Computed values

With DFT-PBE, we obtain for the (010) face of PdTeSe in P2$_1$/c (slab thickness = 9.6 Å) a density of states within about 0.2 eV of the Fermi level of 0.588 states/eV per atom.
With DFT (LDA), we obtain for the (010) face of TiNbMo$_2$ in Imm2 (slab thickness = 6.6 Å) a density of states within about 0.2 eV of the Fermi level of 1.326 states/eV per atom.
With r2SCAN+rVV10, we obtain for the (100) face of PdNiGe$_2$ in Pmn2$_1$ (slab thickness = 7.0 Å) a density of states within about 0.2 eV of the Fermi level of 0.452 states/eV per atom.
With DFT-PBE, we obtain for the (110) surface of MgIn in P4/mmm (13.9 Å film) a density of states within about 0.2 eV of the Fermi level of 0.482 states/eV per atom.
With DFT-PBE, we obtain for HfZrN$_2$ in I4$_1$/amd a density of states within about 0.2 eV of the Fermi level of 0.311 states/eV per atom.
Calculations on a sheet of MnBiInTe$_4$ in R3m (layer number N = 1) with DFT (LDA) yield a density of states within about 0.2 eV of the Fermi level of 0.269 states/eV per atom, a spin polarisation near the Fermi level of 33.95 % and a largest spin moment on one atom of 4.526 μB.
With DFT-PBE, we obtain for the (110) surface of CoAu in P4/mmm (5.9 Å film) a density of states within about 0.2 eV of the Fermi level of 1.324 states/eV per atom, a spin polarisation near the Fermi level of -75.57 % and a largest spin moment on one atom of 1.966 μB.
With DFT-PBE, we obtain for CeCuBi in F-43m (remark: doubtful) a density of states within about 0.2 eV of the Fermi level of 2.830 states/eV per atom and a spin polarisation near the Fermi level of 67.57 %.
Calculations on the (11-20) face of TaNbC$_2$ in P-6m2 (slab thickness = 3.7 Å) with DFT-r2SCAN yield a density of states within about 0.2 eV of the Fermi level of 0.269 states/eV per atom.
Calculations on the (110) face of LaNiSi in I4$_1$md (slab thickness = 5.8 Å) with DFT-r2SCAN yield a density of states within about 0.2 eV of the Fermi level of 0.753 states/eV per atom.
With DFT (LDA), we obtain for hcp metallic silver a density of states within about 0.2 eV of the Fermi level of 0.283 states/eV per atom and a mean Fermi velocity of 13.15 10⁵ m/s.
With DFT-PBE, we obtain for the (11-20) face of AgAl in R-3m (slab thickness = 5.8 Å) a density of states within about 0.2 eV of the Fermi level of 0.321 states/eV per atom.